Q: What does DD-RSH-CAM give for the point defect Pd_Mg in MgZnO2 (#26) (an ordered alloy)?
A: The r_min(Pd–O), charge state q = +3 is 1.97 Å, the displacement of Pd from the lattice site in charge state +3 is 0.30 Å, the r_min(Pd–O), charge state q = +2 is 1.98 Å, the displacement of Pd from the lattice site in charge state +2 is 0.28 Å, the r_min(Pd–O), charge state q = +1 is 2.02 Å and the displacement of Pd from the lattice site in charge state +1 is 0.02 Å.

Task: estimate the hybrid DFT (HSE06) result for the point defect Pd_Ti in tetragonal lead titanate.
Answer: r_min(Pd–O), charge state q = -3 2.02 Å, displacement of Pd from the lattice site in charge state -3 1.00 Å, r_min(Pd–O), charge state q = -4 2.00 Å and displacement of Pd from the lattice site in charge state -4 1.07 Å